amorphous InGaZnO₄ (a-InGaZnO₄), Zn atom (bonded to 4 O; to 5 O without the defect; 3.73 Å from the defect) at interstitial H (charge -1; as H on metal; nearest metals Zn at 1.7 Å, In at 1.8 Å, Zn at 2.8 Å, In at 2.8 Å and Ga at 2.9 Å) by r²SCAN (remark: not checked against measurements; a learned potential made the glass; usually not the lowest form at this charge; without the cell's charged background, about 0.2 eV higher per unit of positive charge; with the core hole its sign may differ) → initial-state Zn 1s core-level shift (CLS) from the mean Zn binding energy in the defect-free film 0.02 eV, defect-induced initial-state shift in the Zn 1s binding energy of the same atom -0.01 eV